Relaxed structures from a DFT study of these cases, among others:
- the reaction O(surface) + 2 HF(g) → 2 F(surface) + H2O(g) on a rearranged form of fluorinated monoclinic ZrO2(-111), with F, after replacing 0.8 O per nm² by 2 F each
- the reaction O(surface) + F2(g) → 2 F(surface) + 1/2 O2(g) on a rearranged form of fluorinated monoclinic ZrO2(-111), with F, after replacing 0.8 O per nm² by 2 F each
- the removal of one surface atom as ZrF4(g) on a rearranged form of fluorinated monoclinic ZrO2(-111), with F, after replacing 0.8 O per nm² by 2 F each
- the reaction O(surface) + 2 HF(g) → 2 F(surface) + H2O(g) on a rearranged form of fluorinated monoclinic ZrO2(-111), with F, after replacing 1.5 O per nm² by 2 F each
- the reaction O(surface) + F2(g) → 2 F(surface) + 1/2 O2(g) on a rearranged form of fluorinated monoclinic ZrO2(-111), with F, after replacing 1.5 O per nm² by 2 F each
- the removal of one surface atom as ZrF4(g) on a rearranged form of fluorinated monoclinic ZrO2(-111), with F, after replacing 1.5 O per nm² by 2 F each
- the reaction O(surface) + 2 HF(g) → 2 F(surface) + H2O(g) on a rearranged form of fluorinated monoclinic ZrO2(-111), with F, after replacing 2.3 O per nm² by 2 F each
- the reaction O(surface) + F2(g) → 2 F(surface) + 1/2 O2(g) on a rearranged form of fluorinated monoclinic ZrO2(-111), with F, after replacing 2.3 O per nm² by 2 F each

They can include metastable forms and reference structures, such as a clean host or a free molecule. Learned potentials proposed many of the starting structures, and made any amorphous part.

The surface at one coverage (F50O47Zr36), relaxed in r2SCAN+rVV10 with the first 48 atoms held:
133
Lattice="11.9703 0 0 -4.9808 11.1149 0 0 0 30" pbc="T T F"
F 9.416 1.998 2.005
F 3.769 5.708 2.004
F -1.879 9.416 2
F 6.556 1.361 2.582
F 0.907 5.067 2.582
F 7.224 8.771 2.582
F 2.499 2.951 2.812
F 8.819 6.657 2.812
F 3.168 10.36 2.813
F -0.054 2.424 2.918
F 6.268 6.127 2.92
F 0.618 9.832 2.919
F 1.662 0.015 3.116
F 7.983 3.722 3.116
F 2.332 7.427 3.116
F 10.669 0.321 3.457
F 5.018 4.027 3.457
F -0.633 7.733 3.457
Zr 9.733 2.516 3.792
Zr 4.082 6.221 3.793
Zr -1.568 9.925 3.79
O 4.276 0.652 3.855
O -1.375 4.358 3.854
O 4.945 8.062 3.856
Zr 6.382 0.217 4.083
Zr 0.73 3.923 4.081
Zr 7.05 7.628 4.082
Zr 3.832 2.529 4.253
Zr -1.818 6.235 4.253
Zr 4.502 9.94 4.253
F 8.421 0.907 4.529
F 2.77 4.612 4.528
F -2.88 8.319 4.529
Zr 0.496 0.382 4.725
Zr 6.815 4.087 4.724
Zr 1.165 7.793 4.724
F 1.828 2.098 4.913
F 8.149 5.802 4.914
F 2.499 9.507 4.915
O 5.924 2.207 4.965
O 0.273 5.912 4.964
O 6.593 9.617 4.966
O -0.662 2.122 5.224
O 5.658 5.827 5.225
O 0.008 9.533 5.225
O 8.57 3.279 5.473
O 2.92 6.984 5.473
O -2.73 10.69 5.473
O 3.854 2.952 6.228
O -1.787 6.742 6.195
O 4.522 10.412 6.177
O 6.665 0.223 6.487
O 7.298 7.579 6.467
O 1.009 3.942 6.554
O 0.243 0.358 6.8
O 6.534 3.994 6.836
O 0.902 7.727 6.84
Zr 5.587 1.982 7.067
Zr 6.228 9.408 7.102
O -1.438 4.187 7.167
Zr -0.154 5.768 7.214
O 4.895 7.851 7.236
O 4.272 0.468 7.348
Zr -0.294 2.344 7.334
Zr 6.034 6.076 7.348
Zr 0.403 9.767 7.323
Zr 8.612 3.608 7.523
Zr 2.954 7.252 7.538
Zr -2.716 10.965 7.527
O 4.091 5.403 7.638
O 9.746 1.766 7.66
Zr -2.868 7.619 7.727
O -1.503 9.192 7.656
Zr 8.477 0.131 7.763
Zr 2.717 3.894 7.775
O -3.937 9.392 8.049
O 1.802 1.958 8.142
O 8.071 5.64 8.083
O 2.463 9.311 8.122
O 7.307 1.942 8.309
O 1.642 5.69 8.368
O 5.177 10.29 8.621
F 4.496 2.793 8.714
O -1.199 6.683 8.739
F -0.157 3.305 9.251
O 6.16 6.715 9.436
F 0.629 10.363 9.392
F -0.116 0.894 9.482
F 2.493 0.039 9.641
O 8.941 3.711 9.597
O 3.349 7.348 9.606
F -3.292 7.524 9.818
O 8.176 0.073 9.933
O 2.553 3.798 9.941
O 6.407 3.883 10.102
F 0.856 7.668 10.137
Zr 7.759 5.408 10.229
Zr 1.62 1.911 10.291
Zr 2.466 9.174 10.295
Zr 7.675 2.12 10.444
F 6.973 9.566 10.597
Zr 5.322 10.946 10.588
F -0.031 5.34 10.723
Zr 2.123 5.808 10.686
F -1.117 9.293 10.779
Zr -1.301 7.217 10.854
Zr 4.62 3.4 11.028
Zr 5.084 7.23 11.04
O 4.334 9.204 11.047
O 5.869 1.52 11.07
O 9.738 1.735 11.06
O 4.15 5.447 11.105
O -2.443 5.597 11.244
O 3.356 1.722 11.296
Zr -1.558 3.694 11.323
F 0.371 2.87 11.596
Zr 4.52 0.04 11.703
F 0.98 0.493 11.716
F 6.645 5.963 11.841
F 1.313 9.925 11.804
F 8.181 3.505 11.941
F 2.672 7.518 11.888
F -2.972 8.079 12.157
F 1.886 4.975 12.382
F -0.283 7.252 12.461
F 6.267 8.196 12.551
Zr -4.158 9.684 12.592
F 5.916 10.732 12.572
F -2.183 10.427 12.726
F 4.992 3.504 12.869
F -1.463 3.81 13.188
F 5.012 0.378 13.47
F -4.297 9.723 14.455

The surface at one coverage (F52O46Zr36), relaxed in r2SCAN+rVV10 with the first 48 atoms held:
134
Lattice="11.9703 0 0 -4.9808 11.1149 0 0 0 30" pbc="T T F"
F 9.416 1.998 2.005
F 3.769 5.708 2.004
F -1.879 9.416 2
F 6.556 1.361 2.582
F 0.907 5.067 2.582
F 7.224 8.771 2.582
F 2.499 2.951 2.812
F 8.819 6.657 2.812
F 3.168 10.36 2.813
F -0.054 2.424 2.918
F 6.268 6.127 2.92
F 0.618 9.832 2.919
F 1.662 0.015 3.116
F 7.983 3.722 3.116
F 2.332 7.427 3.116
F 10.669 0.321 3.457
F 5.018 4.027 3.457
F -0.633 7.733 3.457
Zr 9.733 2.516 3.792
Zr 4.082 6.221 3.793
Zr -1.568 9.925 3.79
O 4.276 0.652 3.855
O -1.375 4.358 3.854
O 4.945 8.062 3.856
Zr 6.382 0.217 4.083
Zr 0.73 3.923 4.081
Zr 7.05 7.628 4.082
Zr 3.832 2.529 4.253
Zr -1.818 6.235 4.253
Zr 4.502 9.94 4.253
F 8.421 0.907 4.529
F 2.77 4.612 4.528
F -2.88 8.319 4.529
Zr 0.496 0.382 4.725
Zr 6.815 4.087 4.724
Zr 1.165 7.793 4.724
F 1.828 2.098 4.913
F 8.149 5.802 4.914
F 2.499 9.507 4.915
O 5.924 2.207 4.965
O 0.273 5.912 4.964
O 6.593 9.617 4.966
O -0.662 2.122 5.224
O 5.658 5.827 5.225
O 0.008 9.533 5.225
O 8.57 3.279 5.473
O 2.92 6.984 5.473
O -2.73 10.69 5.473
O 3.852 2.971 6.227
O -1.791 6.726 6.195
O 4.526 10.415 6.195
O 6.671 0.231 6.479
O 0.99 3.882 6.508
O 7.332 7.612 6.495
O 0.218 0.334 6.806
O 6.543 3.991 6.838
O 0.907 7.757 6.818
Zr 5.561 1.985 7.054
Zr -0.1 5.732 7.125
Zr 6.24 9.402 7.118
O -1.428 4.156 7.234
O 4.909 7.86 7.195
O 4.246 0.467 7.261
Zr -0.283 2.356 7.301
Zr 6.056 6.08 7.326
Zr 0.385 9.758 7.305
Zr 8.616 3.591 7.533
Zr -2.724 10.958 7.514
Zr 2.957 7.243 7.576
Zr 8.45 0.131 7.746
O 9.741 1.746 7.719
O 4.141 5.414 7.674
O -1.503 9.187 7.71
Zr 2.739 3.933 7.804
Zr -2.862 7.602 7.807
O 8.118 5.615 8.047
O 1.744 1.897 8.133
O 1.695 5.688 8.124
O -3.939 9.413 8.134
O 2.395 9.361 8.145
O 7.253 1.933 8.332
F 4.568 2.815 8.722
O -1.076 6.595 8.691
O 5.154 10.269 8.691
F -0.101 3.127 9.3
O 6.212 6.694 9.359
F 0.482 10.515 9.395
O 8.699 3.676 9.631
O 3.53 7.559 9.612
F 2.812 0.207 9.65
O 8.105 0.091 9.928
F 0.057 0.577 9.897
O 2.598 3.682 9.877
O -3.093 7.358 9.883
F 0.742 7.977 9.956
F 6.245 4.017 10.205
Zr 7.959 5.561 10.207
Zr 1.573 2.014 10.271
Zr 2.397 9.172 10.289
Zr 7.606 2.097 10.429
Zr 5.201 10.914 10.625
Zr -1.178 7.084 10.657
F 6.655 9.067 10.708
F 0.405 5.596 10.839
Zr 5.139 7.418 10.883
F -1.247 9.182 10.906
O 5.683 1.652 11.023
O 9.583 1.69 11.188
Zr 4.372 3.416 11.184
F 4.334 5.561 11.211
Zr 4.338 0.039 11.314
O -2.21 5.395 11.329
O 4.181 9.302 11.298
O 3.181 1.789 11.507
F 0.167 2.566 11.717
F 1.23 10.084 11.738
F 6.794 6.175 11.752
F -3.182 10.686 11.902
F 8.002 3.498 12.008
Zr 10.212 3.499 12.026
F 2.415 7.426 11.986
F 2.523 4.322 12.422
F -2.977 7.913 12.47
F 6.229 10.864 12.454
F -0.217 7.28 12.554
Zr 1.326 5.884 12.745
Zr 7.635 9.29 12.749
F 5.05 3.624 12.931
F 5.923 8.127 12.864
F -0.265 4.631 13.114
F -0.747 10.933 13.174
F 9.829 3.016 13.791
F 1.667 6.218 14.566
F -4.159 9.621 14.584

The surface at one coverage (F54O45Zr36), relaxed in r2SCAN+rVV10 with the first 48 atoms held:
135
Lattice="11.9703 0 0 -4.9808 11.1149 0 0 0 30" pbc="T T F"
F 9.416 1.998 2.005
F 3.769 5.708 2.004
F -1.879 9.416 2
F 6.556 1.361 2.582
F 0.907 5.067 2.582
F 7.224 8.771 2.582
F 2.499 2.951 2.812
F 8.819 6.657 2.812
F 3.168 10.36 2.813
F -0.054 2.424 2.918
F 6.268 6.127 2.92
F 0.618 9.832 2.919
F 1.662 0.015 3.116
F 7.983 3.722 3.116
F 2.332 7.427 3.116
F 10.669 0.321 3.457
F 5.018 4.027 3.457
F -0.633 7.733 3.457
Zr 9.733 2.516 3.792
Zr 4.082 6.221 3.793
Zr -1.568 9.925 3.79
O 4.276 0.652 3.855
O -1.375 4.358 3.854
O 4.945 8.062 3.856
Zr 6.382 0.217 4.083
Zr 0.73 3.923 4.081
Zr 7.05 7.628 4.082
Zr 3.832 2.529 4.253
Zr -1.818 6.235 4.253
Zr 4.502 9.94 4.253
F 8.421 0.907 4.529
F 2.77 4.612 4.528
F -2.88 8.319 4.529
Zr 0.496 0.382 4.725
Zr 6.815 4.087 4.724
Zr 1.165 7.793 4.724
F 1.828 2.098 4.913
F 8.149 5.802 4.914
F 2.499 9.507 4.915
O 5.924 2.207 4.965
O 0.273 5.912 4.964
O 6.593 9.617 4.966
O -0.662 2.122 5.224
O 5.658 5.827 5.225
O 0.008 9.533 5.225
O 8.57 3.279 5.473
O 2.92 6.984 5.473
O -2.73 10.69 5.473
O 3.86 2.975 6.227
O -1.809 6.718 6.196
O 4.531 10.416 6.187
O 6.664 0.243 6.474
O 0.986 3.88 6.51
O 7.319 7.599 6.499
O 0.207 0.322 6.801
O 6.544 4.005 6.82
O 0.906 7.757 6.81
Zr 5.56 1.979 7.054
Zr -0.102 5.736 7.123
Zr 6.232 9.409 7.127
O 4.239 0.465 7.245
O -1.426 4.157 7.226
O 4.904 7.855 7.225
Zr -0.287 2.352 7.305
Zr 6.027 6.067 7.275
Zr 0.38 9.746 7.325
Zr 8.616 3.609 7.534
Zr -2.729 10.95 7.507
Zr 2.945 7.265 7.605
Zr 8.452 0.154 7.724
O 9.743 1.758 7.693
O 4.141 5.431 7.675
O -1.512 9.178 7.723
Zr 2.725 3.932 7.792
Zr -2.869 7.589 7.821
O 1.734 1.873 8.106
O 8.037 5.629 8.139
O 1.698 5.696 8.11
O -3.947 9.401 8.14
O 2.412 9.399 8.1
O 7.27 1.977 8.319
F 4.587 2.85 8.728
O -1.116 6.559 8.674
O 5.14 10.273 8.684
F -0.123 3.085 9.344
F 6.166 6.837 9.347
F 0.528 10.662 9.368
F 2.857 0.208 9.638
O 8.838 3.67 9.612
F 0.621 8.198 9.588
O 3.457 7.634 9.68
O 2.542 3.638 9.815
O 8.13 0.148 9.894
F 0.049 0.535 9.851
O -3.075 7.366 9.914
F 6.392 4.056 10.087
Zr 1.591 1.949 10.262
Zr 8.084 5.524 10.297
Zr 2.324 9.286 10.256
Zr 7.659 2.152 10.422
F 4.405 5.47 10.544
Zr -1.106 7.162 10.635
Zr 5.187 10.911 10.629
F 0.601 5.854 10.688
F 6.541 9.022 10.747
O 5.723 1.771 11.015
F -1.155 9.238 10.997
Zr 4.394 3.481 11.076
Zr 4.945 7.442 11.118
O 9.592 1.698 11.226
Zr 4.387 0.137 11.33
O -2.072 5.409 11.269
O 4.098 9.357 11.36
O 3.218 1.836 11.487
F 0.211 2.384 11.736
F 6.708 6.233 11.65
F 1.299 10.39 11.725
F 1.792 7.959 11.814
F -3.236 10.748 11.825
F 8.096 3.669 11.938
Zr 10.37 3.511 11.958
F 2.643 4.393 12.258
F -3.019 7.94 12.468
F 6.207 10.886 12.455
Zr 1.547 6.056 12.602
F 3.698 6.726 12.558
F -0.341 7.112 12.58
F 5.188 3.931 12.732
F 0.03 4.589 12.811
Zr 7.639 9.35 12.76
F 5.953 8.19 12.966
F -0.777 10.996 13.181
F 9.965 3.171 13.746
F 1.576 6.285 14.46
F -4.081 9.756 14.57

The surface at one coverage (F56O44Zr36), relaxed in r2SCAN+rVV10 with the first 48 atoms held:
136
Lattice="11.9703 0 0 -4.9808 11.1149 0 0 0 30" pbc="T T F"
F 9.416 1.998 2.005
F 3.769 5.708 2.004
F -1.879 9.416 2
F 6.556 1.361 2.582
F 0.907 5.067 2.582
F 7.224 8.771 2.582
F 2.499 2.951 2.812
F 8.819 6.657 2.812
F 3.168 10.36 2.813
F -0.054 2.424 2.918
F 6.268 6.127 2.92
F 0.618 9.832 2.919
F 1.662 0.015 3.116
F 7.983 3.722 3.116
F 2.332 7.427 3.116
F 10.669 0.321 3.457
F 5.018 4.027 3.457
F -0.633 7.733 3.457
Zr 9.733 2.516 3.792
Zr 4.082 6.221 3.793
Zr -1.568 9.925 3.79
O 4.276 0.652 3.855
O -1.375 4.358 3.854
O 4.945 8.062 3.856
Zr 6.382 0.217 4.083
Zr 0.73 3.923 4.081
Zr 7.05 7.628 4.082
Zr 3.832 2.529 4.253
Zr -1.818 6.235 4.253
Zr 4.502 9.94 4.253
F 8.421 0.907 4.529
F 2.77 4.612 4.528
F -2.88 8.319 4.529
Zr 0.496 0.382 4.725
Zr 6.815 4.087 4.724
Zr 1.165 7.793 4.724
F 1.828 2.098 4.913
F 8.149 5.802 4.914
F 2.499 9.507 4.915
O 5.924 2.207 4.965
O 0.273 5.912 4.964
O 6.593 9.617 4.966
O -0.662 2.122 5.224
O 5.658 5.827 5.225
O 0.008 9.533 5.225
O 8.57 3.279 5.473
O 2.92 6.984 5.473
O -2.73 10.69 5.473
O 3.868 2.979 6.223
O -1.804 6.72 6.2
O 4.52 10.389 6.196
O 6.677 0.226 6.5
O 0.976 3.877 6.462
O 7.31 7.601 6.502
O 0.22 0.319 6.794
O 6.543 4.008 6.823
O 0.915 7.767 6.799
Zr 5.563 1.974 7.063
Zr -0.119 5.696 7.128
Zr 6.242 9.421 7.133
O -1.465 4.153 7.183
O 4.252 0.455 7.266
Zr -0.31 2.342 7.328
Zr 6.026 6.073 7.291
O 4.907 7.856 7.296
Zr 0.395 9.741 7.348
Zr 8.594 3.605 7.53
Zr 2.935 7.247 7.513
Zr -2.713 10.949 7.511
O 9.69 1.768 7.612
Zr 8.468 0.151 7.743
O 4.137 5.435 7.668
O -1.498 9.172 7.73
Zr 2.702 3.927 7.767
Zr -2.864 7.593 7.815
O 1.808 1.883 8.055
O 8.019 5.647 8.149
O 1.706 5.712 8.073
O -3.943 9.403 8.147
O 2.474 9.351 8.145
O 7.261 1.975 8.345
F 4.614 2.862 8.71
O -1.112 6.552 8.678
O 5.187 10.297 8.697
F 0.18 3.515 9.06
F -0.345 1.177 9.33
F 0.614 10.652 9.348
F 6.153 6.845 9.435
O 8.831 3.68 9.625
F 0.656 8.18 9.563
F 2.691 0.167 9.681
F 3.338 7.484 9.686
O 2.617 3.663 9.807
O 8.175 0.167 9.926
O -3.058 7.384 9.91
F 6.383 4.075 10.104
Zr 1.546 2.006 10.158
Zr 8.09 5.537 10.294
Zr 2.282 9.347 10.271
Zr 7.641 2.157 10.444
Zr -1.1 7.187 10.621
Zr 5.281 10.978 10.639
F 4.436 5.536 10.669
F 0.573 5.859 10.736
F 6.596 9.042 10.793
O 5.697 1.779 11.02
F -1.05 9.273 11.007
Zr 4.38 3.475 11.061
F 0.582 0.164 11.226
O 4.143 9.264 11.151
O 9.592 1.723 11.285
O -2.092 5.451 11.309
Zr 5.088 7.43 11.33
O 3.148 1.847 11.467
F 0.138 2.691 11.52
Zr 4.338 0.178 11.61
F 6.781 6.178 11.735
F 1.312 10.389 11.735
F 1.838 7.947 11.771
F 8.074 3.682 11.971
Zr 10.293 3.572 12.066
F 2.584 4.447 12.265
F -3.211 8.057 12.448
F -0.347 7.197 12.582
F -2.463 10.6 12.576
Zr 1.502 6.081 12.656
F 3.721 6.794 12.662
Zr -4.294 9.648 12.696
F 5.786 10.689 12.651
F 5.104 3.913 12.756
F -0.045 4.676 12.952
F 6.04 8.164 12.986
F 4.755 0.446 13.41
F 9.93 3.184 13.855
F 1.569 6.383 14.502
F -4.318 9.925 14.545

The surface at one coverage (F56O44Zr36), relaxed in r2SCAN+rVV10 with the first 48 atoms held:
136
Lattice="11.9703 0 0 -4.9808 11.1149 0 0 0 30" pbc="T T F"
F 9.416 1.998 2.005
F 3.769 5.708 2.004
F -1.879 9.416 2
F 6.556 1.361 2.582
F 0.907 5.067 2.582
F 7.224 8.771 2.582
F 2.499 2.951 2.812
F 8.819 6.657 2.812
F 3.168 10.36 2.813
F -0.054 2.424 2.918
F 6.268 6.127 2.92
F 0.618 9.832 2.919
F 1.662 0.015 3.116
F 7.983 3.722 3.116
F 2.332 7.427 3.116
F 10.669 0.321 3.457
F 5.018 4.027 3.457
F -0.633 7.733 3.457
Zr 9.733 2.516 3.792
Zr 4.082 6.221 3.793
Zr -1.568 9.925 3.79
O 4.276 0.652 3.855
O -1.375 4.358 3.854
O 4.945 8.062 3.856
Zr 6.382 0.217 4.083
Zr 0.73 3.923 4.081
Zr 7.05 7.628 4.082
Zr 3.832 2.529 4.253
Zr -1.818 6.235 4.253
Zr 4.502 9.94 4.253
F 8.421 0.907 4.529
F 2.77 4.612 4.528
F -2.88 8.319 4.529
Zr 0.496 0.382 4.725
Zr 6.815 4.087 4.724
Zr 1.165 7.793 4.724
F 1.828 2.098 4.913
F 8.149 5.802 4.914
F 2.499 9.507 4.915
O 5.924 2.207 4.965
O 0.273 5.912 4.964
O 6.593 9.617 4.966
O -0.662 2.122 5.224
O 5.658 5.827 5.225
O 0.008 9.533 5.225
O 8.57 3.279 5.473
O 2.92 6.984 5.473
O -2.73 10.69 5.473
O 3.867 2.979 6.22
O -1.82 6.703 6.2
O 4.524 10.417 6.194
O 6.661 0.23 6.478
O 0.976 3.883 6.49
O 7.332 7.575 6.53
O 0.208 0.319 6.802
O 6.552 4.012 6.807
O 0.909 7.759 6.812
Zr 5.575 1.971 7.072
Zr -0.101 5.727 7.11
Zr 6.225 9.414 7.138
O 4.912 7.855 7.232
O 4.238 0.471 7.265
Zr -0.281 2.355 7.299
O -1.435 4.152 7.263
Zr 6.035 6.062 7.29
Zr 0.389 9.747 7.329
Zr 8.595 3.553 7.482
Zr -2.729 10.942 7.504
Zr 2.946 7.271 7.611
O 9.75 1.76 7.667
O 4.144 5.444 7.663
O -1.515 9.165 7.706
Zr 8.44 0.169 7.759
Zr 2.735 3.938 7.77
Zr -2.859 7.581 7.841
O 1.74 1.881 8.078
O 1.699 5.692 8.097
O -3.945 9.391 8.145
O 2.428 9.395 8.117
O 8.056 5.552 8.216
O 7.295 1.984 8.297
F 4.613 2.941 8.699
O -1.095 6.563 8.662
O 5.155 10.299 8.696
F -0.119 3.071 9.348
F 6.196 6.843 9.349
F 0.515 10.582 9.337
F 2.822 0.197 9.635
F 8.907 3.604 9.612
F 0.67 8.129 9.627
O 3.468 7.613 9.689
O 2.55 3.645 9.792
O 8.134 0.152 9.934
F 0.105 0.493 9.881
O -3.047 7.341 9.948
Zr 1.585 1.963 10.235
F 6.523 3.96 10.16
Zr 2.335 9.288 10.283
Zr 8.123 5.543 10.36
F 4.495 5.429 10.534
Zr -1.026 7.113 10.621
Zr 5.215 10.933 10.645
F 0.672 5.8 10.721
O 5.549 1.671 10.844
Zr 7.572 2.03 10.754
F 6.563 9.002 10.763
Zr 4.371 3.429 11.04
F -1.187 9.167 10.972
O 9.787 1.774 11.108
Zr 4.956 7.444 11.108
O -1.975 5.338 11.186
Zr 4.271 0.078 11.369
O 4.119 9.353 11.358
O 3.14 1.832 11.509
F 6.745 6.243 11.664
F 1.163 10.279 11.689
F 0.314 2.406 11.792
F 1.863 7.934 11.849
F 8.245 3.777 11.912
F -3.109 10.634 11.88
Zr -1.495 3.476 12.047
F 2.7 4.384 12.267
F 7.586 1.261 12.486
F -3.059 7.841 12.534
F 6.276 10.882 12.451
Zr 1.612 6.048 12.639
F 3.758 6.682 12.565
F -0.292 7.093 12.577
F 5.287 3.799 12.662
Zr 7.651 9.302 12.79
F 0.089 4.594 12.909
F 5.946 8.177 12.981
F -0.779 11.049 13.236
F 10.003 3.092 13.807
F 1.649 6.304 14.492
F -4.078 9.717 14.597

The surface at one coverage (F60O42Zr36), relaxed in r2SCAN+rVV10 with the first 48 atoms held:
138
Lattice="11.9703 0 0 -4.9808 11.1149 0 0 0 30" pbc="T T F"
F 9.416 1.998 2.005
F 3.769 5.708 2.004
F -1.879 9.416 2
F 6.556 1.361 2.582
F 0.907 5.067 2.582
F 7.224 8.771 2.582
F 2.499 2.951 2.812
F 8.819 6.657 2.812
F 3.168 10.36 2.813
F -0.054 2.424 2.918
F 6.268 6.127 2.92
F 0.618 9.832 2.919
F 1.662 0.015 3.116
F 7.983 3.722 3.116
F 2.332 7.427 3.116
F 10.669 0.321 3.457
F 5.018 4.027 3.457
F -0.633 7.733 3.457
Zr 9.733 2.516 3.792
Zr 4.082 6.221 3.793
Zr -1.568 9.925 3.79
O 4.276 0.652 3.855
O -1.375 4.358 3.854
O 4.945 8.062 3.856
Zr 6.382 0.217 4.083
Zr 0.73 3.923 4.081
Zr 7.05 7.628 4.082
Zr 3.832 2.529 4.253
Zr -1.818 6.235 4.253
Zr 4.502 9.94 4.253
F 8.421 0.907 4.529
F 2.77 4.612 4.528
F -2.88 8.319 4.529
Zr 0.496 0.382 4.725
Zr 6.815 4.087 4.724
Zr 1.165 7.793 4.724
F 1.828 2.098 4.913
F 8.149 5.802 4.914
F 2.499 9.507 4.915
O 5.924 2.207 4.965
O 0.273 5.912 4.964
O 6.593 9.617 4.966
O -0.662 2.122 5.224
O 5.658 5.827 5.225
O 0.008 9.533 5.225
O 8.57 3.279 5.473
O 2.92 6.984 5.473
O -2.73 10.69 5.473
O 3.847 2.999 6.197
O -1.803 6.705 6.197
O 4.517 10.41 6.197
O 6.646 0.177 6.504
O 0.996 3.882 6.504
O 7.316 7.586 6.504
O 0.23 0.338 6.797
O 6.55 4.043 6.797
O 0.899 7.748 6.797
Zr 5.553 2.009 7.12
Zr -0.098 5.714 7.12
Zr 6.222 9.418 7.121
O 4.239 0.438 7.248
O -1.411 4.143 7.247
O 4.908 7.848 7.248
Zr -0.281 2.353 7.305
Zr 6.039 6.057 7.305
Zr 0.388 9.763 7.305
Zr 8.586 3.541 7.506
Zr 2.936 7.245 7.506
Zr -2.714 10.951 7.506
O 9.793 1.754 7.71
O 4.142 5.458 7.711
O -1.508 9.164 7.711
Zr 8.421 0.192 7.782
Zr 2.771 3.896 7.782
Zr -2.88 7.602 7.782
O 1.731 1.907 8.149
O 7.359 1.997 8.114
O 8.051 5.612 8.149
O 1.709 5.702 8.114
O 2.401 9.317 8.149
O -3.941 9.407 8.114
O 4.54 2.864 8.69
O -1.11 6.569 8.69
O 5.21 10.274 8.69
F -0.123 3.192 9.462
F 6.197 6.897 9.462
F 0.547 10.601 9.462
F 2.891 0.194 9.621
F 9.211 3.899 9.621
F 3.56 7.604 9.621
F 0.034 0.645 9.788
F 6.354 4.351 9.786
F 0.703 8.055 9.787
O 8.177 0.013 9.876
O 2.527 3.718 9.876
O -3.123 7.423 9.876
Zr 1.683 1.901 10.276
Zr 8.002 5.607 10.275
Zr 2.352 9.311 10.275
Zr 4.475 3.525 10.586
Zr -1.176 7.231 10.586
Zr 5.144 10.936 10.586
F 5.946 1.766 10.827
F 10.047 1.894 10.797
F 0.295 5.471 10.828
F 4.396 5.598 10.798
F 6.614 9.176 10.828
F -1.253 9.304 10.799
O 3.473 1.869 11.344
O -2.178 5.574 11.344
O 4.142 9.279 11.344
Zr 4.43 0.078 11.434
Zr -1.221 3.783 11.432
Zr 5.098 7.487 11.434
F 1.551 0.133 11.692
F 7.869 3.84 11.69
F 2.22 7.543 11.691
F 0.519 2.636 11.805
F 6.839 6.342 11.805
F 1.189 10.047 11.805
F 8.303 0.814 12.414
F 2.652 4.519 12.415
F -2.998 8.225 12.415
F 5.452 3.623 12.45
F -0.199 7.327 12.451
F 6.121 11.034 12.451
Zr 7.088 2.291 12.756
Zr 1.436 5.995 12.757
Zr -4.215 9.699 12.757
F 9.865 3.111 12.99
F 4.216 6.815 12.992
F -1.431 10.521 12.993
F 5.527 1.002 13.084
F -0.126 4.705 13.084
F 6.194 8.411 13.085
F 7.309 2.742 14.557
F 1.659 6.447 14.557
F -3.993 10.151 14.557
